Computed values

In4AlPSb4 (R3m) | r2SCAN meta-GGA | θD from the mean sound velocity: 223.6 K